Simulation summary

Zr3AsSe3 (P63/m) by r²SCAN → theoretical band gap 0.00 eV
Tl2Mo2O7 (P-1, #2) by r²SCAN+rVV10 → change of the mean refractive index with pressure 37.76 10⁻³ per GPa, largest stress-optic coefficient 39.17 per TPa, largest acousto-optic figure of merit for longitudinal sound 91.7 10⁻¹⁵ s³/kg, largest Brillouin figure n⁷p²/ρv 1025 10⁻⁹ m² s/kg